The (10-10) facet of trigonal Co2CuNi2 [No. 164] (8.5 Å thick layer) was studied in PET-OMat-S (machine-learned potential), where its surface energy γ equals 2.53 J m-2.
Within DFT-r2SCAN, the (010) facet of monoclinic PSbSnZn [No. 9] (8.4 Å thick layer) is found to have a surface energy γ of 0.61 J m-2.